Q: What does r2SCAN+rVV10 give for the reaction N-H* + Y(MeCp)3 → N-Y(MeCp)2* + MeCpH (Y(MeCp)3 = tris(methylcyclopentadienyl)yttrium) on amorphous Si3N4 with 4.3 NH2 and 4.3 NH per 100 Å² of surface (1.16 nm² supercell) (remark: its edge-sharing tetrahedra may be unusually reactive; one patch of a glass that a learned potential made; the reference surface relaxed to a lower form; the slab has a lower form)?
A: The product-state length of the newly formed Y–N bond is 2.22 Å.